GGA-PBEsol predicts that Bi5SbAs6 (Cm) (on the lattice of Sn5SbAs6) has a DOS within ~0.4 eV of E_F of 0.285 states/eV per atom.
r²SCAN predicts that In₆P₂As₃Sb (P3m1) ((0001) in-plane biaxial strain of +3%, no out-of-plane cell relaxation) has a DOS within ~0.4 eV of E_F of 0.448 states/eV per atom, a strain energy of 18.47 meV/atom and a mean in-plane stress (negative in compression) of 3.997 GPa.